SrS₂ (strontium disulfide) [I4/mcm] / PET-OMAD-S (machine-learned potential) / formation energy -1.47 eV/atom
RuB [Immm] / HSE06 hybrid DFT (remark: doubtful: it includes the strain energy of another functional's geometry) / formation energy -0.44 eV/atom
AlZnSrBa [R3m] / r2SCAN+D3(BJ) (remark: doubtful: it includes the strain energy of another functional's geometry) / formation energy -0.18 eV/atom
AgSrBa₂ [P4/mmm] / PET-MAD-S 1.6 (machine-learned potential) / formation energy -0.12 eV/atom
PbSrTe₂ [R3̄m] / RPA@r2SCAN / formation energy -1.20 eV/atom
Bi₂AuK₄Rb [R3̄m] / r2SCAN meta-GGA / formation energy -0.53 eV/atom
Pt₂NbTa [C2/m] / PET-OMAD-S (machine-learned potential) / formation energy -0.66 eV/atom
Nb₄Ta₂C₃N₃ [P3m1] / MACE-MPA-0 (machine-learned potential) / formation energy -0.78 eV/atom